Calculated properties

Within DFT (PBEsol), orthorhombic Sn₂CaSrO₆ (space group Pmc2₁) is found to have a softest optical mode frequency at q = 0 (negative if unstable) of 96.40 cm-1, a mean high-frequency relative permittivity of 4.454 and an orientationally averaged refractive index in the long-wavelength limit of 2.110. rhombohedral FeV₃Ti₂ (space group R3̄m) was studied in r2SCAN meta-GGA, where its softest optical mode frequency at q = 0 (negative if unstable) equals 159.8 cm-1.